Computed values

Ba3Hf2O7 (I4/mmm) | r²SCAN | magnetic moment 0.00 μ_B/atom
(01-11) ScAlNb2N4 surface (P-3m1) | r²SCAN | surface energy per unit area 2.52 J/m^2
Ag2Th2N2TeSe (P4/nmm) | HSE | calculated smallest valence-to-conduction band separation at the same k-point 1.34 eV
LiAl(SO3)2·10H2O (P1) | r2SCAN+rVV10 | magnetic moment 0.00 μ_B/atom